Calculated properties

According to one-shot HSE06 on r²SCAN+rVV10 orbitals and geometries, a free-standing (110) film of 4 cation layers cut from tetragonal (P42/nmc) Hf0.5Zr0.5O2 (indexed on a 3.6 × 3.6 × 5.2 Å cell, Hf and Zr in alternate planes, bare, held to its symmetry) (remark: this method missed its lab check; keeps its phase only while its symmetry is held; the k-mesh can miss a band edge) has an average bulk-referenced IP of the two surfaces of 9.03 eV.